Task: estimate the PET-OMAD-S (machine-learned potential) result for Sc5AlN6 in R32.
Answer: bulk modulus B 167 GPa

Task: estimate the MACE-MPA-0 (machine-learned potential) result for monoclinic AlGaSe₃ in Cm.
Answer: bulk modulus B 51 GPa

Q: What does SevenNet-0 (machine-learned potential) give for rhombohedral ordered CdSe₀.₅Te₀.₅ in R3m?
A: The bulk modulus B is 36 GPa.

Task: estimate the PET-OMat-S (machine-learned potential) result for orthorhombic TaTiSiGe in Pmmm.
Answer: bulk modulus B 145 GPa

Task: estimate the PET-OMat-S (machine-learned potential) result for rhombohedral Ni₃PtCo₃ in R3m.
Answer: bulk modulus B 207 GPa

Q: What does LDA give for wurtzite beryllium monosulfide?
A: The bulk modulus B is 105 GPa.
Experiment gives BeS (F-43m) a bulk modulus of 105 GPa.

Task: estimate the PET-OMAD-S (machine-learned potential) result for monoclinic Hf₃CN₂ in C2/m.
Answer: bulk modulus B 252 GPa

Q: What does PET-OMAD-S (machine-learned potential) give for monoclinic Al₆N₃PAs₂ in Cm?
A: The bulk modulus B is 111 GPa.